Computed values

| compound | symmetry | method | result |
|---|---|---|---|
| HfCu5Al7 | Imm2 | r2SCAN meta-GGA | unscreened plasma energy of free electrons 4.30 eV; least unscreened plasma energy over polarisations 3.51 eV; lowest plasmon 16.71 eV; sunlight absorbed by an opaque piece 37 %; daylight through a 10 nm film 14 %; width of hyperbolic range 0.00 eV |
| Rb2Zn3Se4 | Ibam | r2SCAN+rVV10 | electron density of states mass 0.22 m_e; effective density of conduction states at 300 K 2.5e+18 per cm³; distance to the next conduction band 0.83 eV; hole mass 1.7 m_e; hole density of states mass 4.6 m_e; effective density of valence states at 300 K 2.5e+20 per cm³ |
| Ag4EuSb2 | #166 | r2SCAN meta-GGA | band centre from the Fermi level (filled shells, Sb 5s) -9.90 eV; electrons per atom (filled shells, Sb 5p) 3.9; band centre from the Fermi level (filled shells, Sb 5p) -3.04 eV |
| AuTi3Zn2 | #123 | r2SCAN meta-GGA | states at the Fermi level per eV per atom of its element (Ti 3d) 0.82; states at the Fermi level per eV per atom of its element (Au 5d) 0.12; states at the Fermi level per eV per atom of its element (Zn 3d) 0.016 |
| MnNiP2Y | #119 | r2SCAN meta-GGA | formation energy -1.0 eV/atom |
| C3H5N5 | #14 | r2SCAN+rVV10 | energy above hull 47 meV/atom; cohesive energy 4.70 eV/atom; density 1.68 g/cm³ |
| LaRh2Bi2 | P21/m | r2SCAN meta-GGA | interband ε2 (0.5 eV) 69; interband ε2 (0.75 eV) 43; interband ε2 (1 eV) 33; interband ε2 (1.25 eV) 23; interband ε2 (1.5 eV) 16; interband ε2 (2 eV) 14 |
| Mn3Sb2Ti2 | #160 | r2SCAN with spin–orbit coupling | spin magnetisation 0.64 T |
| Cu3Ga4PtY2 | #115 | r2SCAN meta-GGA | states at the Fermi level 0.46 per eV per atom |
| C2SSeTi4 | #187 | r2SCAN meta-GGA | absorption of a small sphere in water (400 to 700 nm) 18 μm²/μm³; absorption of a small sphere in water (700 to 1350 nm) 6.5 μm²/μm³ |
| H8N2O13P4Sn | #2 | r2SCAN+rVV10 | electron mass within layers 0.71 m_e; electron density of states mass 0.80 m_e; effective density of conduction states at 300 K 1.8e+19 per cm³; distance to the next conduction band 0.09 eV; hole mass 43 m_e; hole mass within layers 30 m_e |
| B2Co2Nb | #139 | r2SCAN meta-GGA | colour CIELAB (L*) 79; colour CIELAB (a*) 0.00; colour CIELAB (b*) 7; colour CIELAB (C*) 7 |